DFT-r2SCAN predicts that amorphous Ti₀.₁₃Te₀.₈₇O₂ (remark: a learned potential made the glass) has a static dielectric constant ε0 of 26.9.
DFT-r2SCAN gives amorphous aluminum silicon oxynitride (Si/(Al+Si) = 0.28, N/(N+O) = 0.19) (remark: a learned potential made the glass) a static dielectric constant ε0 of 7.62.
DFT-r2SCAN gives amorphous Mg45Hf31Zr24 oxide (remark: a learned potential made the glass) a static dielectric constant ε0 of 17.5.
DFT-r2SCAN gives amorphous Sn60Ga28In12 oxide (remark: a learned potential made the glass) a static dielectric constant ε0 of 13.9.
DFT-r2SCAN predicts that amorphous hafnium strontium oxynitride (Sr/(Hf+Sr) = 0.5, N/(N+O) = 0.38) (remark: a learned potential made the glass) has a static dielectric constant ε0 of 15.7.
DFT-r2SCAN gives amorphous Zr₀.₇₁Al₀.₂₉O₁.₈₅₅ (remark: a learned potential made the glass) a static dielectric constant ε0 of 19.9.
DFT-r2SCAN predicts that amorphous Si63B24Y13 oxynitride with 63% N (remark: a learned potential made the glass) has a static dielectric constant ε0 of 8.19.
DFT-r2SCAN gives amorphous Ge₀.₂₅Sb₀.₂Te₀.₅₅ (remark: a learned potential made the glass) a static dielectric constant ε0 of 40.7.